Simulation summary

Q: What does LAK on r2SCAN geometries give for an O atom (bonded to 3 Ga; 3.77 Å from the defect) at interstitial H (charge -1; as a hydroxyl; nearest metals Ga at 2.4 Å, Ga at 2.4 Å, Ga at 2.5 Å, Ga at 3.0 Å and Ga at 3.2 Å) in amorphous Ga2O3 (remark: such values missed their lab check; a learned potential made the glass; metals trap two of the electrons)?
A: The nuclear quadrupole coupling constant C_Q of ¹⁷O is 3.96 MHz.

Q: What does r2SCAN+rVV10 give for an unsupported (110) slab of rutile TiO2 (space group P42/mnm) containing 6 cation layers (2×1 cell, bare, 1 Ta on Ti sites and 1 N on O sites per 38 Å² cell, dopants in the middle layers) (remark: not checked against measurements)?
A: The solution energy (taking up monoclinic TaON and giving off rutile TiO2) is 0.656 eV per Ta and the magnitude of the change in the vacuum-level step ΔE_vac due to doping is 0.12 eV.

Task: estimate the optB88-vdW on rev-vdW-DF2 geometries result for an ordered monolayer of the carboxylic acid C19H38O2 (R-COOH → RCOO* + H*, R = octadecyl, H* on a surface anion) on unfunctionalized RuO2(110) (Γ = 5.1 molecules nm⁻², 2/cell) (remark: not checked against measurements; r2SCAN+rVV10's magnetism here may be an artefact; not every molecule is bonded to the surface; protons moved, so the layer isn't quite the equation's product; without spin, though the layer may be magnetic).
Answer: ΔE_rxn per molecule (vs uncoated surface + gas, negative if favourable) -3.88 eV

Q: What does DFT-LDA give for B1-phase Zn0.67Mg0.33O with Sr occupying 16.7% of cation sites (relaxed lattice parameters and positions (zero stress), one Zn24Mg16Sr8O48 SQS, no configurational averaging) (remark: the same calculation in r2SCAN+rVV10 missed its lab check)?
A: The energy relative to the wurtzite-type (B4) structure is 48.3 meV per formula unit.

Q: What does rev-vdW-DF2//r2SCAN+rVV10 give for the reaction In(OH)3* → In vacancy + In(OH)3(g) at a top In atom (originally bonded to 6 F) on (01-12) facet of InF3 (1.17 nm² slab cell) (remark: not checked against measurements)?
A: The energy to desorb the etch product is 4.87 eV.

Q: What does HSE06 hybrid DFT give for a complex of substitutional yttrium on the aluminum site and a missing nitrogen atom in wurtzite aluminum nitride (charge -2, spin 1/2, about Cs symmetry, nucleus: Al with 4 N at 1.86 to 1.90 Å, 5.3 Å from the atom with the most spin, mean of 2 alike) (remark: the isotropic part lacks core polarization)?
A: The smallest-magnitude principal value of the ²⁷Al hyperfine tensor is 33.9 MHz, the intermediate-magnitude principal component of A(²⁷Al) is 34.1 MHz and the largest-magnitude principal value of the ²⁷Al hyperfine tensor is 40.4 MHz.

Q: What does harmonic transition-state theory on RPBE//rev-vdW-DF2 give for the Si2Cl6* → SiCl2SiCl3* + Cl* reaction on dmap-precovered (1.9 dmap/nm²) NiSi(111) with Ni/Si termination (1.54 nm² cell, dmap: 1-dimethylamino-2-propoxide) (remark: the layer has a lower arrangement that the search missed; the saddle is mainly another motion than the bond's breaking; may be too fast, as any rise to the separated fragments isn't counted; the reactant is unbound in this method, so this means little)?
A: The log10(k_f/s⁻¹) at 200 °C is -2.3, the log10(k_f/s⁻¹) at 300 °C is 0.2 and the log10(k_f/s⁻¹) at 400 °C is 1.9.

Q: What does HSE06 hybrid DFT give for interstitial hydrogen near the interfaces of a HfO2/SiO2 bilayer dielectric on Si(001) (2.8 Å into a-SiO2 from interface 3, where SiO2 meets HfO2 (second interface), +1 charge: 1 O neighbour(s), -1 charge: 1 Hf neighbour(s)) (remark: one site in one model)?
A: The total spin moment in charge state +1 is 0.00 μ_B, the nearest-neighbour distance of the H atom (H–O), q = +1 is 0.976 Å and the Q(H) from IAO analysis, charge state +1 is 0.40 e.

Task: estimate the DFT (PBEsol) result for a (001) superlattice of anatase TiO2 and SiO2 (2 and 1 cation planes in turn, stress-free, space group C2/c, the ideal anatase cell's axes a ≤ b) (remark: not checked against measurements).
Answer: a-axis lattice constant 3.605 Å, unit cell parameter b 3.605 Å, c lattice parameter 9.561 Å, volume per formula unit 31.02 Å^3 and maximum lattice angle deviation from 90° 2.3 degrees

Q: What does r2SCAN-D4/SMD//B3LYP-D4 give for OH⁻-mediated Sc–O bond scission in the Sc2O3 model cluster Sc(OH)F(H2O)-OSc(OH)2(H2O) in water (3 extra explicit H2O, [etchant] = 1 M, hydrolysis pathway) (remark: this method missed its lab check; includes the metal's uptake of water; the metal may hold too few waters; forms with a further bridge, which can be much lower, were left out)?
A: The free energy barrier to Sc–O bond breaking measured from the isolated reactants at 25 °C is -61.5 kJ/mol and the G(product complex) − G(separated reactants) at 25 °C is -73.0 kJ/mol.

Q: What does rev-vdW-DF2 with spin-orbit coupling give for a two-layer ZrSSe on ZrS2 heterostructure in the AbC BaC stacking, with S-Zr-Se sequence from the bottom in the top layer (stacking notation starts at the bottom, capitals mark anions, common in-plane lattice imposed on the layers) (remark: not checked against measurements)?
A: The calculated band gap is 0.3 eV.

Task: estimate the DFT (PBEsol) result for the band of the less bonded N-H stretch of hydrogen-bonded NH2 bonded to Hf and Si (one mode per cell) at the reacting site after the step N-H* + HfI4 → N-HfI3* + HI on (0001)-oriented β-Si3N4 with 6.0 NH2 and 6.0 NH surface species per nm² (1.5 nm² per periodic cell) (remark: the product may have lower forms).
Answer: avg. bond length (stretching bonds) 1.034 Å

Task: estimate the optB88-vdW on rev-vdW-DF2 geometries result for an ordered monolayer of the alcohol C8H18O (R-OH → RO* + H*, R = octyl, H* on a surface anion) on adsorbate-free rutile-type GeO2(110) (remark: this kind of calculation missed its lab check; sensitive to the slab's thickness; at one density or more, protons moved, so the layer isn't quite the equation's product).
Answer: most favourable monolayer density in terms of energy per molecule (of 2.8, 3.74 and 4.2) 2.80 molecules/nm²

Q: What does r2SCAN meta-GGA give for chlorine in an interstitial position in hexagonal hafnium (space group No. 194) (lowest-energy site, Cl coordinated by 6 Hf) (remark: rough, from a coarse k-mesh)?
A: The V_rel is 17.9 Å^3.

Task: estimate the r2SCAN ΔSCF result for a complex of substitutional nitrogen on the phosphorus site and a missing phosphorus atom in zinc-blende gallium phosphide (space group No. 216) (charge +1, atom: N with 4 Ga at 1.96 to 2.09 Å, part of the defect) (remark: such values missed their lab check; one k-point can split like atoms by about 0.3 eV).
Answer: N 1s BE shift referenced to the nitrogen-on-phosphorus defect with charge 0 0.43 eV, initial-state component of the N 1s XPS chemical shift, referenced to nitrogen substituting for phosphorus in the 0 charge state 0.45 eV and final-state component of the N 1s CLS (vs. N_P with q = 0) -0.02 eV

Task: estimate the r2SCAN with a full core hole result for an O atom (neighbours Ga at 1.93 Å (which has 4 O), In at 2.18 Å (6 O), In at 2.26 Å (4 O), In at 2.27 Å (6 O); 2.56 Å from the defect) at an O vacancy (charge 0; the missing O was bonded to 2 In and 1 Ga; nearest metals In at 1.5 Å, In at 1.8 Å, Ga at 2.2 Å, In at 3.6 Å and Ga at 3.7 Å) in amorphous oxide with a metal composition of In:Ga:Zn = 3:2:1 (broadening width 1 eV, energies corrected to reproduce the experimental peak in ZnO) (remark: such values missed their lab check; a learned potential made the glass; the structure isn't a minimum in HSE06).
Answer: onset energy of the oxygen K-edge NEXAFS spectrum at the 0.25 Mb level 531.26 eV, center of gravity of the O K-edge absorption from 528 to 548 eV 538.35 eV, O K-edge NEXAFS peak position (1st of 3) 533.9 eV, O K-edge photoabsorption peak location (no. 2 of 3) 538.1 eV and O K-edge XAS peak energy E_peak (3rd of 3) 542.3 eV

Task: estimate the ωB97M-V/SMD//B3LYP-D4 result for Zr–O bond cleavage in Zr(OH)3-OZr(OH)3 (a cluster model of ZrO2) by HF in aqueous solution (no added explicit waters, c(etchant) = 1 mol dm⁻³, path starting with coordination of the new group to the metal) (remark: this method missed its lab check; includes the metal's uptake of water; the metal may hold too few waters; forms with a further bridge, which can be much lower, were left out).
Answer: electronic energy of the reactant complex relative to the isolated reactants -48.1 kJ/mol, electronic energy of the first saddle point (Zr–F bond making with H transfer) relative to the separated-reactant asymptote -43.9 kJ/mol, electronic energy change from the separated reactants to the first intermediate (metal bearing a new group other than water, bond still intact) -124.3 kJ/mol, ΔE_elec of the H-transfer transition state TS2 vs. separated reactants -49.4 kJ/mol, ΔE_elec (separated reactants → Int2, bond intact, new metal-bound group other than H2O) -98.9 kJ/mol and electronic energy of the zirconium–oxygen bond cleavage transition state (TS3) referenced to the infinitely separated reactants -64.2 kJ/mol

Task: estimate the harmonic transition-state theory on RPBE//rev-vdW-DF2 result for the reaction RuCp2* → Ru(Cp)* + (Cp)* on Al-terminated RuAl(100) precovered with 14.9 Al per nm² (slab cell with a surface area of 1.61 nm²) (remark: the layer is metastable; DFT didn't follow the whole path; may be too fast, as any rise to the separated fragments isn't counted).
Answer: common logarithm of the reaction probability per molecule striking the surface from the gas at 300 °C -8.3

Q: What does HSE06 hybrid DFT give for H_i in the interface region of Al2O3 on In-terminated InP(001) (0.7 Å into the amorphous Al2O3 from interface 2, the lower cation-terminated (001) face of InP against Al2O3, bonded to 1 O at charge +1, bonded to 1 In at charge -1) (remark: one site in one model; one charge is only metastable; includes a wider rearrangement of the stack; its depth differs with its charge; this method missed its lab check; includes rebonding)?
A: The mass-weighted structural difference between the equilibrium geometries in charge states +1 and -1 is 18.3 amu^½ Å.

Q: What does r2SCAN+rVV10 give for tetragonal tin monoxide (space group No. 129) (litharge structure, in tension along [001], other stresses relaxed) (remark: on a k-mesh that may miss the band edges)?
A: The calculated band gap at 7.5% tensile strain is 0.50 eV, the calculated band gap at 10% tensile strain is 0.69 eV, the calculated band gap at 10.6% tensile strain is 0.74 eV, the calculated band gap at 11.2% tensile strain is 0.79 eV, the calculated band gap at 11.9% tensile strain is 0.84 eV and the calculated band gap at 12.5% tensile strain is 0.88 eV.

Task: estimate the transition-state theory on PBEsol with r2SCAN+rVV10's prefactor result for a single Zr adatom at a close-packed step of Ir(100) (remark: the same calculation in r2SCAN+rVV10 missed its lab check on barriers).
Answer: jump rate per path parallel to the step at its foot, 25 °C 13 s⁻¹, jump rate per path parallel to the step at its foot, 100 °C 2600 s⁻¹, jump rate per path parallel to the step at its foot, 250 °C 1.1e+06 s⁻¹ and jump rate per path parallel to the step at its foot, 400 °C 3.1e+07 s⁻¹

Task: estimate the RPBE on r2SCAN+rVV10 geometries result for an MFM capacitor at 0 V (ferroelectric: Pca21 Hf0.5Zr0.5O2 (111), both electrodes: Rh (111)) (6 cation planes thick, ordered alloy, fcc Rh strained to fit the film, abrupt single-domain model, polarization counted from cubic fluorite, with 1/2 N added for each outermost cation at its top interface, polarized toward the top interface) (remark: not checked against measurements).
Answer: change in electron barrier height at the top interface relative to the stoichiometric interface 0.17 eV

Task: estimate the r2SCAN molecular dynamics result for the Te primary knock-on atom (PKA) in antimony telluride (tetradymite, 140-atom cell, T = 0 K, lattice relaxed with r2SCAN+rVV10, knock-on atom with 3 Sb neighbours, direction about 3° from pointing straight at one of them, 3° from pointing straight at a bonded neighbour, 53° to the c axis, 0.2 Å miss distance from the Sb atom 3.0 Å ahead, one MD trajectory, recoil energy 35.7 eV).
Answer: time of maximum E_pot 97.3 fs, PKA displacement at the potential energy maximum 1.39 Å, minimum Sb–Sb pair separation r_min attained in the simulation box 2.65 Å, d_min(Sb–Te) reached in the cell 1.76 Å and minimum Te–Te pair separation r_min attained in the simulation box 2.04 Å

Q: What does DD-PBE0 on HSE06 geometries give for a complex of substitutional nitrogen on the oxygen site and substitutional strontium on the zirconium site in monoclinic zirconia (space group No. 14) (charge +2, spin 1/2, on the O site with 3 Zr at a mean 2.09 Å, about C1 symmetry, nucleus: Zr with 7 O at 2.01 to 2.35 Å, 3.15 Å from the atom with the most spin) (remark: the isotropic part is numerically unsure by about 3 MHz; the isotropic part lacks core polarization)?
A: The ⁹¹Zr isotropic hyperfine coupling constant is -14.1 MHz.

Task: estimate the r2SCAN+rVV10//rev-vdW-DF2 result for the reaction SiH4* → SiH3* + H* on Si-terminated Mo3Si(110) precovered with 3.7 PF3 per nm² (1.35 nm² cell) (remark: not checked against measurements; the layer rearranges into a higher form than its reference, and a lower one may exist).
Answer: reaction energy with each species adsorbed separately 0.22 eV

Task: estimate the r2SCAN-D4//ωB97X-D3(BJ) result for the gas-phase formation of Re(OOH)F5 and HF from ReF6 and H2O2 by protonolysis (remark: the same calculation in ωB97M-V missed its lab check on transition metals' reaction enthalpies; strong spin-orbit coupling is left out).
Answer: 298 K reaction enthalpy -36.0 kJ/mol

Q: What does HSE06 hybrid DFT give for a Si dangling bond (backed by three N) with added Br near the interface of Si3N4 on the polar faces of GaN (1.0 Å into the amorphous Si3N4 from interface 2, the N face, (000-1), of GaN against Si3N4) (remark: one site in one model; the passivant doesn't stay bonded at the defect; the defect moves or rebonds away from this site; its rebonding leaves an atom further out short of a bond)?
A: The total spin moment in charge state +2 is 0.00 μ_B, the nearest-neighbour distance of the Br atom (Br–N), q = +2 is 1.915 Å and the Q(Br) from IAO analysis, charge state +2 is 0.35 e.

Q: What does r2SCAN meta-GGA give for magnesium at the (21-31) twin interface in hexagonal close-packed ruthenium (Ru-site substitution, solute areal density 3.21 nm⁻²) (remark: the solute changed the boundary's structure)?
A: The shortest Mg-Ru contact is 2.70 Å, the Bader partial charge on the Mg solute is 1.59 e and the Δδ_n (normal expansion, relative to clean GB) is 0.14 Å.

Q: What does r2SCAN meta-GGA give for substitutional tin on the zinc site in zinc-blende ZnSe (space group No. 216) (charge 0, atom: Se with 3 Zn at 2.43 Å and 1 Sn at 2.82 Å, 2.8 Å from the defect)?
A: The ground-state Bader charge of Se is -0.83 e and the change in Se Bader charge relative to the perfect crystal is -0.03 e.

Q: What does rev-vdW-DF2 give for the band of the rock of CH3 bonded to Si (mixed with the antisymmetric Si-C stretch of CH3 bonded to Si; the 3rd highest in wavenumber of 3 such; 3 modes per cell) at the reacting site after the step SiMe3(NMe2) → SiMe3* + NMe2* on GaAs(110), clean surface (1.4 nm² per periodic cell) (remark: the product may have lower forms)?
A: The intensity-weighted mean harmonic frequency is 672 cm-1.

Q: What does optB88-vdW//rev-vdW-DF2 give for the elementary step SiH4* → SiH3* + H* on CoSi(100) (Co/Si termination, CO precoverage 3.4 nm⁻²) (slab cell with a surface area of 1.17 nm²) (remark: the same calculation in rev-vdW-DF2 missed its lab check on clean surfaces' barriers; the clean surface's value is doubtful)?
A: The transition-state energy relative to that on the clean surface, both referenced to the gas phase is 0.00 eV.

Task: estimate the HSE06-D3(BJ)//r2SCAN+rVV10 result for the reaction SiHCl* → SiH* + Cl* (decomposition of an adsorbed fragment; the group's Cl moves to a surface Ge atom that is two bonds from its site) bridging the two atoms of one dimer (Ge and Ge) on otherwise clean Si(001)-2×1, with its top layer of Ge (2.36 nm² cell) (remark: r2SCAN+rVV10 missed its lab check on barriers; other bonds change too).
Answer: activation energy E_a 1.14 eV and E_a,rev 0.61 eV